{"compound": "gas-phase reaction Ru(tmm)(CO)2 + SiH(OSiH3)3 → RuH(Si(OSiH3)3)(tmm)(CO)2", "system": "second reactant: a molecular model of a hydride; surface modeled: silica; tmm: trimethylenemethane", "method": "ωB97X-D3(BJ)", "remark": "a species has a lower, rearranged form; the bond is only partly broken in the product", "H···Si separation in the product after cleavage of this bond [angstrom]": 1.77, "MBO of the broken H–Si bond in the product": 0.40}
{"compound": "bare C54-phase TiSi₂(001)", "system": "N atom (bonded to 2 H and C, and to Ti of the surface) of intact adsorbed aniline, coverage 0.64 per nm²", "method": "r2SCAN ΔSCF on r2SCAN+rVV10 geometries", "remark": "not checked against measurements; the thin slab distorts; the surface is metastable, as it has a lower form; a bond of the surface opens", "core-level N 1s binding-energy shift (relative to N bonded to 2 H and C in gaseous aniline, after adding the adsorbate-free surface's work function) [eV]": -0.56, "initial-state part of the N 1s shift (relative to N bonded to 2 H and C in gaseous aniline, after adding the adsorbate-free surface's work function) [eV]": 1.77, "final-state (screening) part of the N 1s shift (relative to N bonded to 2 H and C in gaseous aniline, after adding the adsorbate-free surface's work function) [eV]": -2.33}
{"compound": "CO* on Ir(211)", "method": "optB88-vdW//rev-vdW-DF2", "remark": "the same calculation in rev-vdW-DF2 missed its lab check", "adsorption energy E_ads (negative = bound) [eV]": -2.40, "E_form (ref. CH₄(g), H₂O(g), H₂(g)) [eV]": 0.23}
{"compound": "gaseous tris(methylcyclopentadienyl)scandium (Sc(MeCp)3)", "system": "C atom (bonded to H, 2 C and Sc; C-C 1.41 Å, C-Sc 2.67 Å; one of 6 alike), isolated molecule", "method": "r2SCAN ΔSCF on r2SCAN+rVV10 geometries", "remark": "its lab check passed, but lacked some of these elements", "C 1s BE (vs. E_vac, one-point calibration to experiment) [eV]": 289.20, "C 1s core-level shift with respect to C bound to 4 H atoms in gaseous CH₄ [eV]": -1.64, "C 1s binding-energy shift excluding final-state relaxation, relative to C coordinated to 4 H in gaseous CH₄ [eV]": 0.27, "final-state contribution to the C 1s core-level shift relative to C bonded to 4 H in gas-phase CH₄ [eV]": -1.91}
{"compound": "low-density a-InGaZnO₄ (ρ = 4.75 g/cm³)", "system": "Zn atom (bonded to 4 O; 3.50 Å from the defect) at interstitial H (charge -1; as a hydroxyl; nearest metals Zn at 2.6 Å, Zn at 2.6 Å, In at 2.7 Å, Ga at 2.8 Å and Ga at 3.1 Å)", "method": "r2SCAN", "remark": "not checked against measurements; a learned potential made the glass; metals trap two of the electrons, and in HSE06 such forms are almost never as stable as charge +1; without the cell's charged background, about 0.2 eV higher per unit of positive charge; with the core hole its sign may differ", "Zn 1s binding energy shift without final-state effects, relative to the Zn average in the defect-free film [eV]": -0.44, "initial-state Zn 1s core-level binding energy shift relative to the same atom in the defect-free structure [eV]": 0.09}
{"compound": "aqueous half-reaction [Ir(NH3)2(H2O)4]⁴⁺ + e⁻ ⇌ [Ir(NH3)2(H2O)4]³⁺", "method": "r2SCAN-D4/SMD//B3LYP-D4 with 12 explicit outer waters", "remark": "the method's mean absolute error on like measurements is 0.30 V; a ligand is largely a radical, so the oxidation state is only formal", "standard reduction potential vs. SHE [V]": 3.30}
{"compound": "Cl_Ni in NiSi(111) (Ni/Si-terminated, site depth 4.0 Å)", "system": "axes b < a < c, Cl relaxes off the site", "method": "r2SCAN+rVV10 on rescaled rev-vdW-DF2 geometries", "remark": "the same calculation in rev-vdW-DF2 missed its lab check on pure metals; metastable, as a structure with a displaced host atom lies over 1 eV lower", "substitution energy with Cl referenced to HCl(g) − ½ H₂(g) and Ni to ferromagnetic bulk Ni [eV]": 5.28}
{"compound": "one N atom replacing one O atom in amorphous In-Ga-Zn oxide (In:Ga:Zn atomic ratio 2:1:2)", "system": "at an O site originally bonded to Ga at 1.78 Å, Ga at 1.91 Å, In at 2.15 Å", "method": "HISS", "remark": "a learned potential made the glass; not checked against measurements, and a related check on crystals missed; one site in one model", "E_CBM - E(1-/1+) [eV]": 0.78, "E(1-/1+) - E_VBM [eV]": 2.52}
{"compound": "the aqueous cleavage of the Si-H bond of Si(OH)F2-H by F⁻", "system": "3 further explicit waters, etchant at 1 mol/L, associative path", "method": "ωB97M-V/C-PCM//B3LYP-D4", "remark": "this method missed its lab check; no saddle was found, so a constrained structure stands in for it", "G(TS1) − G(separated reactants) for Si–F formation at 25 °C [kJ mol⁻¹]": 21.8}
{"compound": "amorphous HfO₂ layer between (001)-oriented TiN electrodes with an additional 5.2 oxygen atoms per square nanometre", "system": "O atom (bonded to 1 Si at 1.66 Å and 2 Hf at 2.09 to 2.17 Å; bonded to the added Si; 3.9 Å into the amorphous HfO2 from the electrode's outer plane) at Si on Hf's site (3.1 Å into the amorphous HfO2 from the electrode's outer plane) in a stack", "method": "r2SCAN ΔSCF", "remark": "atoms' shifts narrowly missed their lab check; one small model of the interface; the stack has a lower, rebuilt form", "XPS binding-energy shift of O 1s from the same atom's defect-free value [eV]": 0.76}
{"compound": "gas-phase reaction MoO2(NMe2)2 → MoO2(NMe2) + NMe2", "method": "ωB97M-V//PBE0-D3(BJ)", "remark": "not checked against measurements", "bond dissociation enthalpy at 298 K [kJ mol⁻¹]": 317.4, "reaction Gibbs free energy at 298 K and 1 bar [kJ mol⁻¹]": 258, "reaction Gibbs free energy at 500 K and 1 bar [kJ mol⁻¹]": 217, "reaction Gibbs free energy at 700 K and 1 bar [kJ mol⁻¹]": 177}
{"compound": "clean Cu(111)", "system": "reaction HfCp2Me2 → HfC11H13* + CH3* (HfCp2Me2 = bis(cyclopentadienyl)dimethylhafnium), 0.88 nm² cell, gas at 10 Pa", "method": "transition-state theory on rev-vdW-DF2//r2SCAN+rVV10", "remark": "this method missed its lab check on sticking probabilities; from a constrained structure, not a true saddle; with estimated vibrations", "log10(k/s⁻¹) from the adsorbed state at 250 °C": 4.3}